First-principles data

ZnMe2 adsorbed on bare W(110), non-dissociative adsorption, θ = 0.88 nm⁻²; r2SCAN+rVV10 (remark: at best metastable, as a reacted form is lower in r2SCAN+rVV10); shortest Zn(adsorbate)-W(surface) bond length: 2.57 Å; shortest C(adsorbate)-W(surface) bond length: 2.73 Å; largest Δr(Zn–C) upon adsorption: 0.077 Å